Computed values

Compound, Symmetry, Case, Theory, Remark, Result
ScPt2Al, "Fm-3m, no. 225", -, r2SCAN, -, incompressibility 173 GPa
AlGa2, "I4/mmm, no. 139", -, LDA, doubtful: it includes the strain energy of another functional's geometry, E_form 0.0 eV atom⁻¹
Sr2Mn4SnSi3, "Amm2, no. 38", -, HSEsol, -, calculated bandgap energy 0.0 eV
CuSnBi, "R-3m, no. 166", under 3 GPa, HISS, doubtful, density of states N(E) averaged over approximately E_F ± 0.2 eV 0.268 states/eV per atom
HgGa4P4Te, "R3m, no. 160", -, MS0, -, density of states N(E) averaged over approximately E_F ± 0.2 eV 0.036 states/eV per atom
LaRhNiSnSb, P4/nmm, "-3% biaxial strain in the (100) plane, other dimensions held", PBEsol+DMFT, -, maximum PM-phase persistent d-shell moment 0.133 μB; highest instantaneous on-site magnetic moment of the d electrons 1.167 μB; quasiparticle mass renormalization 1.127
Zr4N4BrClI2, "Aem2, no. 39", -, SOGGA, -, hole effective mass (harmonic mean over directions) 0.734 m_e
Hf4CN, "I41md, no. 109", -, LDA, -, density of states N(E) averaged over approximately E_F ± 0.4 eV 0.508 states/eV per atom
BiSnPS6, "R3, no. 146", biaxially strained by +1.5% in the (0001) plane, r²SCAN+D3(BJ), -, ΔE vs. the undeformed cell 3.715 meV/atom; direction-averaged in-plane stress σ_ip (positive for tension) 1.837 GPa
BeSe2, "Pnnm, no. 58", under 2 GPa, PBE0, -, calculated bandgap energy 1.8 eV
Pb3HgS2Se2, "R3m, no. 160", -, PBEsol, -, lattice parameter a 4.186 angstrom; unit-cell edge length c 40.44 angstrom; density 8.477 g/cc; mean nearest-neighbour distance 2.909 angstrom
MgTaCo2, "Fm-3m, no. 225", -, MACE-MPA-0 (machine-learned potential), -, G_VRH 73.79 GPa; polycrystalline Young's modulus (Hill) 193.9 GPa; elastic stiffness c11 245.8 GPa; elastic stiffness c12 138.0 GPa; elastic stiffness c44 91.06 GPa; Hill-averaged Poisson ratio 0.314
YI3, -, free-standing 2D crystal, r2SCAN, -, IP 6.0 eV
NbAu2, "P6/mmm, no. 191", biaxially strained by +1% in the (0001) plane, PBEsol, doubtful, mean Fermi velocity ⟨v_F⟩ 5.720 10⁵ m/s
Mg2Ni3As, "R-3m, no. 166", -, HSE06, -, calculated bandgap energy 0.0 eV
TaCoTe2, "P21/c, no. 14", under 6 GPa, rev-vdW-DF2, -, density of states N(E) averaged over approximately E_F ± 0.4 eV 0.735 states/eV per atom